{"compound": "SnGeTe₂", "space_group": "Cm", "method": "PET-OMAD-S (machine-learned potential)", "remark": "doubtful", "average volume per atom [A^3/atom]": 28}
{"compound": "ScPb2PS6", "space_group": "Fm-3m", "method": "vdW-DF2", "average volume per atom [A^3/atom]": 24}
{"compound": "PdMn2", "space_group": "P-3m1", "method": "PET-OMat-S (machine-learned potential)", "remark": "not the ground state", "average volume per atom [A^3/atom]": 15}
{"compound": "BaPbZr₂O₆", "space_group": "Pmm2", "method": "RPBE", "computed VBM–CBM gap [eV]": 3.4}
{"compound": "BST 50/50", "space_group": "P4/mmm", "system": "-0.8% uniaxial strain along [001]", "method": "rigid-ion Morse (force field)", "energy relative to the unstrained structure [meV atom⁻¹]": 0.387, "uniaxial stress (tension positive) [GPa]": -1.238}
{"compound": "Ba3Sr3Mn2N6", "space_group": "P-6", "system": "+4.5% biaxial strain in the (0001) plane, other dimensions held", "method": "PBEsol", "magnetic moment per atom [Bohr magnetons per atom]": 0.1}
{"compound": "ScAl₃B₂N₆", "space_group": "Cm", "method": "LDA", "remark": "doubtful: it includes the strain energy of another functional's geometry", "ΔH_f [eV/atom]": -1.2}
{"compound": "Cs2Ba3Sr3", "space_group": "R3m", "system": "-2% uniaxial strain along [0001]", "method": "PET-OMat-S (machine-learned potential)", "energy relative to the unstrained structure [meV atom⁻¹]": 1.478, "uniaxial stress (tension positive) [GPa]": -0.357}
{"compound": "CdHgTe₂", "space_group": "R3m", "method": "PBEsol", "average volume per atom [A^3/atom]": 34}
{"compound": "w-boron nitride", "system": "+2.4% uniaxial strain along [1-100], other dimensions held", "method": "LDA", "harmonic mean of the directional hole effective masses [m0]": 0.697, "energy relative to the unstrained structure [meV atom⁻¹]": 9.965, "uniaxial stress (tension positive) [GPa]": 22.28}
{"compound": "HfSSe", "space_group": "P3m1", "system": "+0.75% uniaxial strain along [1-100]", "method": "LDA", "energy relative to the unstrained structure [meV atom⁻¹]": 0.349, "uniaxial stress (tension positive) [GPa]": 0.981}
{"compound": "Sr₂HfTiO₆", "space_group": "P4/mmm", "system": "+2.4% uniaxial strain along [001]", "method": "PBEsol", "lattice constant a [angstrom]": 5.615, "lattice constant c [angstrom]": 4.115, "theoretical density [g/cm^3]": 6.369, "mean NN distance [angstrom]": 2.142, "minimum first-shell coordination distance d_min of O [angstrom]": 1.931, "maximum distance from O to its first-shell neighbors [angstrom]": 2.058}
{"compound": "HfTiGe₂", "space_group": "Cmmm", "method": "MS2", "remark": "doubtful: it includes the strain energy of another functional's geometry", "ΔH_f [eV/atom]": -0.5}
{"compound": "CuGe2", "space_group": "I4/mcm", "system": "started as I4/mcm", "method": "PBEsol", "ΔH_f [eV/atom]": 0.1}
{"compound": "CoAgAl₂", "space_group": "P4/mmm", "method": "PBEsol", "longitudinal wave velocity of the polycrystalline aggregate [km s⁻¹]": 5.724, "isotropic aggregate V_S [km s⁻¹]": 3.037, "elastic Debye temperature θ_D [K]": 423.2}
{"compound": "Pb₂SSe", "space_group": "P4/mmm", "system": "-1% uniaxial strain along [001]", "method": "MACE-MPA-0 (machine-learned potential)", "energy relative to the unstrained structure [meV atom⁻¹]": 0.936, "uniaxial stress (tension positive) [GPa]": -1.062}